Calculations on brittle cleavage along a (0001) sheet of As solutes occupying Ru lattice sites in hexagonal elemental ruthenium (P63/mmc) (3.95 As per nm² or 1 per 4 primitive cells of the plane, neutral cell, cut between atomic planes 2.13 Å apart) with RPBE on rescaled r2SCAN geometries (remark: not checked against measurements; may be of another magnetic state) yield a relaxed cleavage energy (sum over both faces) of 3.70 J/m².

With DFT-r2SCAN, we obtain for cleavage along a (111) plane decorated with H interstitials in cubic iridium (Fm-3m) (31.27 H per nm² or 2 per primitive cell of the plane, neutral cell, cut between atomic planes 2.22 Å apart) (remark: not checked against measurements; the guests by themselves already part the crystal) a relaxed cleavage energy (sum over both faces) of -0.513 J/m².